DFT results

Within RPBE//rev-vdW-DF2, SiCHCH₂(a) → CH₂CH(a) + Si(a) on the Cu(111) facet (remark: not checked against measurements) is found to have a reaction energy E_rxn, non-interacting separate adsorbates of 1.36 eV. A Cl atom (bonded to Si, and to Ti of the surface; one of 3 alike) of intact adsorbed SiHCl3 on bare (100) face of TiN (adsorbed at an areal density of 0.86/nm²) was studied in RPBE ΔSCF on r²SCAN+rVV10 geometries (remark: not checked against measurements; at best metastable, as a reacted form is lower), where its Cl 2p3/2 binding energy shift relative to Cl bonded to Si in gas-phase SiHCl₃ (work function of the adsorbate-free surface added) equals -4.10 eV. An O atom (bonded to 3 In and 1 Zn at 1.97 to 2.22 Å) in amorphous In-Zn-O with In:Zn = 1:1 (melt-quench model no. 3, without defects) was studied in LAK on r²SCAN geometries (remark: such values missed their lab check; a learned potential made the glass), where its ¹⁷O C_Q equals -1.80 MHz. A surface Zn atom (bonded to 4 O; 1.3 Å below the adsorbate-free surface's top heavy atom; one of 2 alike) beside reacted EtOH (split into C2H5O (on Zn) and H (on O)) on hydroxylated wurtzite ZnO(0001), with 5.6 bridging OH per nm² (coverage 0.92 per nm²) was studied in r²SCAN ΔSCF on r²SCAN+rVV10 geometries (remark: the slab has an unscreened polarization field; the slab's own field lowers the top's lines by roughly 0.2 eV against the substrate's; its calibration, in a metal, may not carry over; other products may be lower), where its EB(Zn 2p3/2) (adsorbate-free surface E_vac = 0, calibrated to one experimental line) equals 1024.70 eV. Within PBEsol on r²SCAN geometries, the model's 4 Mo atoms bonded to seven Mo and two O in the electrode in a stack of Mo(110)/a-Al₂O₃/Mo(110) MIM structure with 6.2 added oxygen atoms per nm² (remark: atoms' shifts narrowly missed their lab check; one small model of the interface; the stack has a lower, rebuilt form) is found to have an average initial-state Mo 3d core-electron binding energy shift (ΔCEBE) from the mean line in the electrode interior of 0.25 eV, a minimum initial-state contribution to the Mo 3d binding-energy shift, measured from the mean line inside the electrode of 0.13 eV and a maximum initial-state Mo 3d core-level shift relative to the mean line inside the electrode of 0.35 eV. gaseous Zn(OMe)2 (name: dimethoxozinc) was studied in binary-encounter-Bethe (BEB) theory on Hartree-Fock orbitals with an ωB97M-V threshold (remark: not checked against measurements), where its Maxwell-averaged electron ionisation rate coefficient ⟨σv⟩ at Te = 2 eV equals 2.4e-16 m³/s, its Maxwell-averaged electron ionisation rate coefficient ⟨σv⟩ at Te = 3 eV equals 1.9e-15 m³/s, its Maxwell-averaged electron ionisation rate coefficient ⟨σv⟩ at Te = 5 eV equals 1.3e-14 m³/s and its Maxwell-averaged electron ionisation rate coefficient ⟨σv⟩ at Te = 10 eV equals 7e-14 m³/s. An O atom (neighbours Ga at 1.87 Å (which has 4 O), In at 2.09 Å (5 O), In at 2.21 Å (5 O), In at 2.54 Å (4 O); 2.4 Å from the defect) at an O vacancy (charge 0; the missing O was bonded to 2 In and 1 Ga; nearest metals Ga at 1.9 Å, In at 1.9 Å, In at 2.4 Å, Zn at 3.3 Å and Zn at 3.4 Å) in low-density amorphous InGaZnO₄ (4.75 g/cm³) was studied in r²SCAN with half a core hole (remark: such values missed their lab check; a learned potential made the glass; the structure isn't a minimum in HSE06), where its defect-induced shift of the same atom's O K-edge onset equals -0.23 eV and its shift of the intensity-weighted mean energy of the O K-edge absorption vs. the same atom with the defect absent equals -0.38 eV. An O atom (bonded to 3 In; 2.53 Å from the defect) at an O vacancy (charge +2; the missing O was bonded to 4 In; nearest metals In at 2.4 Å, In at 2.6 Å, In at 2.6 Å, In at 2.7 Å and Ga at 3.8 Å) in amorphous In-Ga-Zn-O (In:Ga:Zn = 3:2:1) was studied in LAK on r²SCAN geometries (remark: such values missed their lab check; a learned potential made the glass), where its ¹⁷O C_Q equals 6.48 MHz.